Mg₂Rh₃Al (#65)
functional: DFT (r2SCAN)
electric field gradient Vzz at Mg: -0.18 ×10²¹ V/m²
asymmetry parameter of the electric field gradient at Mg: 0.60
modulus of the magnesium nuclear quadrupole coupling e²Qq/h: 0.872 MHz
max. NQR freq. (Mg): 0.246 MHz
electric field gradient Vzz at Al: -0.75 ×10²¹ V/m²
asymmetry parameter of the electric field gradient at Al: 0.03

CdReO₄Br (#12)
functional: DFT (r2SCAN)
electric field gradient Vzz at Br: -23.5 ×10²¹ V/m²
asymmetry parameter of the electric field gradient at Br: 0.23
modulus of the bromine nuclear quadrupole coupling e²Qq/h: 176 MHz
max. NQR freq. (Br): 88.6 MHz